When a surface Ni atom (bonded to 5 Si, and to I of the adsorbate; level with the adsorbate-free surface's top heavy atom) beside intact adsorbed SiI4 on NiSi(010) (clean surface, Pnma indexing, b = shortest axis) (adsorbed at an areal density of 0.89/nm²) is calculated with RPBE ΔSCF on r2SCAN+rVV10 geometries (remark: its lab check passed, but had no case like this; the thin slab distorts; the surface is metastable, as it has a lower form; partly dissociated, with a bond stretched by over 18%; its calibration, in a metal, may not carry over; at best metastable, as a reacted form is lower), the BE(Ni 2p3/2) relative to the Fermi edge with single-line experimental calibration is 852.76 eV.